Computed values

Compound & Space group & Case & Functional & Remark & Result & experimental value \\
\hline
InAl2BSb4 & #156 & - & r²SCAN & - & calculated density 4.938 g cm⁻³; ⟨d_NN⟩ 2.554 Å; lattice parameter a 4.261 Å; lattice parameter c 14.26 Å; average distance from the Sb site to its first coordination shell 2.612 Å & - \\
LaCu4In & #216 & (001) biaxial strain, ε = +1% & r²SCAN & - & calculated density 8.381 g cm⁻³; ⟨d_NN⟩ 2.717 Å; shortest La nearest-neighbour distance 3.049 Å; longest La bond length in the first coordination shell 3.197 Å; strain perpendicular to the (001) plane -1.117 % & - \\
Cu2AlTlSe4 & I-4 & - & r²SCAN & - & calculated density 5.932 g cm⁻³; ⟨d_NN⟩ 2.451 Å; lattice parameter a 5.735 Å; lattice parameter c 11.48 Å; average distance from the Tl site to its 4 nearest neighbors 2.696 Å & - \\
Ga3B3As4Sb2 & #156 & - & r²SCAN & - & calculated density 5.480 g cm⁻³; ⟨d_NN⟩ 2.283 Å; lattice parameter a 3.806 Å; lattice parameter c 18.95 Å; average distance from the Ga site to its 4 nearest neighbors 2.424 Å & - \\
HfAs & #160 & - & r²SCAN & - & calculated density 10.64 g cm⁻³; ⟨d_NN⟩ 2.675 Å; lattice parameter a 3.732 Å; lattice parameter c 19.68 Å; average distance from the Hf site to its 6 nearest neighbors 2.709 Å & - \\
Ti2V3CN4 & P-6m2 & - & GGA-PBEsol & - & calculated density 5.864 g cm⁻³; ⟨d_NN⟩ 2.066 Å; lattice parameter a 2.793 Å; lattice parameter c 13.27 Å; average distance from the V site to its 6 nearest neighbors 2.060 Å & - \\
AgCu & #38 & - & r²SCAN & - & calculated density 8.613 g cm⁻³; ⟨d_NN⟩ 2.507 Å; lattice parameter a 2.773 Å; length of lattice vector b 10.64 Å; lattice parameter c 6.720 Å; average distance from the Cu site to its 7 nearest neighbors 2.610 Å & AgCu (amorphous): density = 9.75 g/cm³ (metallic glass) \\
Cd6S5Se & #12 & - & r²SCAN & - & calculated density 6.102 g cm⁻³; ⟨d_NN⟩ 2.708 Å; lattice parameter a 6.729 Å; length of lattice vector b 11.65 Å; lattice parameter c 6.726 Å; ∠(a, c) of the conventional cell 109.5 deg & - \\
Ca2AlTaO6 & #225 & - & HSE06 & - & calculated density 5.653 g cm⁻³; ⟨d_NN⟩ 2.052 Å; lattice parameter a 7.671 Å; average distance from the Ca site to its 12 nearest neighbors 2.712 Å & - \\
Mo2CuRuNi2Ga2 & #21 & - & GGA-PBEsol & - & calculated density 9.785 g cm⁻³; ⟨d_NN⟩ 2.603 Å; lattice parameter a 5.296 Å; length of lattice vector b 7.396 Å; lattice parameter c 5.314 Å; average distance from the Mo site to its 12 nearest neighbors 2.641 Å & - \\
ScSeF & P4/nmm & - & r²SCAN & - & calculated density 5.190 g cm⁻³; ⟨d_NN⟩ 2.478 Å; lattice parameter a 3.645 Å; lattice parameter c 6.885 Å; average distance from the Sc site to its 4 nearest neighbors 2.332 Å & - \\
ordered HfTa0.5Nb1.5C2 & #5 & - & r²SCAN & - & calculated density 10.38 g cm⁻³; ⟨d_NN⟩ 2.201 Å; lattice parameter a 5.419 Å; length of lattice vector b 9.862 Å; lattice parameter c 5.417 Å; ∠(a, c) of the conventional cell 107.1 deg & - \\
NbFeCoSi & F-43m & - & GGA-PBEsol & - & calculated density 8.011 g cm⁻³; ⟨d_NN⟩ 2.513 Å; lattice parameter a 5.804 Å; average distance from the Nb site to its 8 nearest neighbors 2.513 Å & - \\
Hf2Sn2PtS10 & #164 & - & r²SCAN+rVV10 & - & calculated density 5.608 g cm⁻³; ⟨d_NN⟩ 2.521 Å; lattice parameter a 3.621 Å; lattice parameter c 28.94 Å; average distance from the Hf site to its 6 nearest neighbors 2.540 Å & - \\
LiPd2Ni9 & P-3m1 & - & r²SCAN & - & calculated density 9.057 g cm⁻³; ⟨d_NN⟩ 2.505 Å; lattice parameter a 5.047 Å; lattice parameter c 6.218 Å; average distance from the Ni site to its 12 nearest neighbors 2.528 Å & - \\
DyRh2PtB & P4/mmm & - & GGA-PBEsol & - & calculated density 13.04 g cm⁻³; ⟨d_NN⟩ 2.263 Å; lattice parameter a 4.185 Å; lattice parameter c 4.176 Å; average distance from the Dy site to its 12 nearest neighbors 2.957 Å & - \\
LuHfZr2N & #123 & - & r²SCAN & - & calculated density 9.440 g cm⁻³; ⟨d_NN⟩ 2.466 Å; lattice parameter a 4.667 Å; lattice parameter c 4.442 Å; average distance from the Lu site to its 12 nearest neighbors 3.247 Å & - \\
NiWF6 & #148 & - & GGA-PBEsol & doubtful & calculated density 5.716 g cm⁻³; lattice parameter a 5.072 Å; lattice parameter c 13.95 Å; average distance from the Ni site to its 6 nearest neighbors 2.036 Å & - \\
Pb3SiGe4 & Amm2 & - & r²SCAN & - & calculated density 6.729 g cm⁻³; ⟨d_NN⟩ 2.578 Å; lattice parameter a 4.324 Å; length of lattice vector b 8.610 Å; lattice parameter c 12.47 Å; average distance from the Pb site to its 4 nearest neighbors 2.761 Å & - \\
NbNi2 & P6/mmm & - & r²SCAN & - & calculated density 9.065 g cm⁻³; ⟨d_NN⟩ 2.459 Å; lattice parameter a 4.129 Å; lattice parameter c 2.609 Å; average distance from the Nb site to its 14 nearest neighbors 2.702 Å & - \\
VRuAgZn & #216 & - & r²SCAN & - & calculated density 9.351 g cm⁻³; ⟨d_NN⟩ 2.657 Å; lattice parameter a 6.136 Å; average distance from the Ag site to its 8 nearest neighbors 2.657 Å & - \\
ScAs3Se6 & #160 & - & r²SCAN+D3(BJ) & - & calculated density 5.340 g cm⁻³; ⟨d_NN⟩ 2.643 Å; lattice parameter a 3.786 Å; lattice parameter c 55.89 Å; average distance from the As site to its 6 nearest neighbors 2.713 Å & - \\
CdAu2Sn & #225 & - & r²SCAN & - & calculated density 12.69 g cm⁻³; ⟨d_NN⟩ 2.983 Å; lattice parameter a 6.890 Å; average distance from the Cd site to its 8 nearest neighbors 2.983 Å & - \\
BaLu2O3 & #164 & - & GGA-PBEsol & - & calculated density 10.03 g cm⁻³; ⟨d_NN⟩ 2.351 Å; lattice parameter a 3.427 Å; lattice parameter c 8.717 Å; average distance from the Lu site to its 6 nearest neighbors 2.313 Å & - \\
WVN & #10 & - & r²SCAN & - & calculated density 12.35 g cm⁻³; ⟨d_NN⟩ 2.066 Å; lattice parameter a 4.793 Å; length of lattice vector b 2.838 Å; lattice parameter c 5.061 Å; ∠(a, c) of the conventional cell 103.6 deg & - \\
Sn2Si3Ge3 & Pm & - & r²SCAN & - & calculated density 4.549 g cm⁻³; ⟨d_NN⟩ 2.471 Å; lattice parameter a 7.114 Å; length of lattice vector b 4.108 Å; lattice parameter c 7.144 Å; ∠(a, c) of the conventional cell 109.4 deg & - \\
Ta7W & #65 & - & r²SCAN & - & calculated density 16.98 g cm⁻³; ⟨d_NN⟩ 2.824 Å; lattice parameter a 6.572 Å; length of lattice vector b 13.16 Å; lattice parameter c 3.282 Å; average distance from the W site to its 8 nearest neighbors 2.801 Å & - \\
ZnCd2Hg3Te6 & P3m1 & - & r²SCAN & - & calculated density 6.704 g cm⁻³; ⟨d_NN⟩ 2.792 Å; lattice parameter a 4.589 Å; lattice parameter c 22.52 Å; average distance from the Zn site to its 4 nearest neighbors 2.725 Å & - \\
ordered NbVGe0.5Si0.5 & #99 & - & r²SCAN & - & calculated density 7.170 g cm⁻³; ⟨d_NN⟩ 2.566 Å; lattice parameter a 3.566 Å; lattice parameter c 7.075 Å; average distance from the V site to its 8 nearest neighbors 2.535 Å & - \\
GaB2As3 & #44 & - & GGA-PBEsol & - & calculated density 5.383 g cm⁻³; ⟨d_NN⟩ 2.133 Å; lattice parameter a 3.551 Å; length of lattice vector b 10.72 Å; lattice parameter c 5.121 Å; average distance from the As site to its first coordination shell 2.106 Å & - \\
LaLuCu2O2Te2 & #99 & - & HSE06 & - & calculated density 7.794 g cm⁻³; ⟨d_NN⟩ 2.469 Å; lattice parameter a 4.052 Å; lattice parameter c 9.451 Å; average distance from the Lu site to its 4 nearest neighbors 2.243 Å & - \\
ordered Mg0.2Cd0.4Zn0.4Te & #119 & - & r²SCAN & - & calculated density 5.252 g cm⁻³; ⟨d_NN⟩ 2.737 Å; lattice parameter a 4.488 Å; lattice parameter c 31.95 Å; average distance from the Zn site to its 4 nearest neighbors 2.677 Å & - \\